compound	system	theory	remark	result
fcc Cu(001)/Cl/fcc Cu(001) junction with 7 Cl atoms per nm²	sequence from the lowest layer up, close-packed atomic rows parallel to each other	DFT-PBEsol	the same calculation in r2SCAN missed its lab check; an idealized interface	W$_{sep}$ (weakest cleavage plane) 0.43 J/m²
the C54 TiSi2(001) / 15.3 O atoms per nm² / C54 TiSi2(001) junction	listed from the bottom up, close-packed rows parallel, with a the shortest axis and c the longest	RPBE	the same calculation in r2SCAN missed its lab check; an idealized interface; the parted faces rebuild; a lower structure may exist	W$_{sep}$ (weakest cleavage plane) 0.50 J/m²
Σ7 (321)[-111] symmetric tilt grain boundary in bcc Fe	-	RPBE	not checked against measurements	work of separation into two free surfaces 3.29 J/m²
fcc Al(111)/O/fcc Al(111) junction with 3.2 O atoms per nm²	bottom layer named first, in-plane close-packed rows parallel, upper lead aligned with lower lead	DFT (r2SCAN)	this method missed its lab check; an idealized interface	W$_{sep}$ (weakest cleavage plane) 1.43 J/m²